{"formula": "Rb2Cd2OSe2", "sg": "C2/m", "case": "(010) surface, 10.6 Å film", "xc": "DFT-PBEsol", "ionization energy [eV]": 4.65}
{"formula": "HfSSe", "case": "freestanding sheet", "xc": "DFT (LDA)", "ionization energy [eV]": 6.03}
{"formula": "CuC2NH2Br", "case": "tellurium-on-bromine substitution (TeBr) in a sheet, 16.7% Te-doped", "xc": "DFT-r2SCAN", "remark": "doubtful", "ionization energy [eV]": 4.41}
{"formula": "Rb2PtH6 (110) surface", "sg": "Fm-3m, No. 225", "case": "11.9 Å thin film", "xc": "DFT-HSE06", "ionization energy [eV]": 6.18}
{"formula": "KF", "sg": "Pm-3m", "case": "(110) surface, 13.5 Å film", "xc": "DFT-PBEsol", "ionization energy [eV]": 5.48, "experiment": "KF (Fm-3m): ionisation energy = 10.44 eV (photoelectric threshold)"}
{"formula": "KTl2Br3 (010) surface", "sg": "Immm, No. 71", "case": "13.1 Å thin film", "xc": "DFT-HSE06", "ionization energy [eV]": 5.99}
{"formula": "ScAlN2 (110) surface", "sg": "P4/nmm, No. 129", "case": "10.8 Å thin film", "xc": "DFT-PBEsol", "ionization energy [eV]": 3.80}
{"formula": "Ba2SrFeO6 (100) surface", "sg": "I4/m, No. 87", "case": "11.8 Å thin film", "xc": "DFT-r2SCAN", "ionization energy [eV]": 4.39}
{"formula": "InSe2", "case": "sheet", "xc": "HSEsol", "ionization energy [eV]": 6.13}
{"formula": "La2NiPtO6", "sg": "P21/c", "case": "(010) surface, 11.3 Å film", "xc": "DFT-HSE06", "ionization energy [eV]": 6.23}
{"formula": "MgZnS2", "sg": "P3m1", "case": "(11-20) surface, 3.9 Å film", "xc": "PBEsol+D3", "ionization energy [eV]": 6.52}
{"formula": "Li2PbO3", "case": "thin film exposing the (010) face, approx. thickness 14 Å, Zr instead of the outermost Pb", "xc": "HISS+SOC", "ionization energy [eV]": 7.13}
{"formula": "InAlSe2 (11-20) surface", "sg": "R3m, No. 160", "case": "9.3 Å thin film", "xc": "DFT-HSE06", "ionization energy [eV]": 5.15}
{"formula": "KNaZnSe2 (001) surface", "sg": "C2/c, No. 15", "case": "10.8 Å thin film", "xc": "DFT-PBEsol", "ionization energy [eV]": 4.62}
{"formula": "Ca3STe2 (10-10) surface", "sg": "P6_3/mmc, No. 194", "case": "11.0 Å thin film", "xc": "PBEsol+D3(BJ)", "remark": "doubtful: the cells may differ in a second way, such as a distortion that only some of them made, so their differences needn't come from the stated change", "ionization energy [eV]": 3.79}
{"formula": "ZrSnO4 (001) surface", "sg": "C2/c, No. 15", "case": "3.8 Å thin film", "xc": "r2SCAN+rVV10", "ionization energy [eV]": 7.03}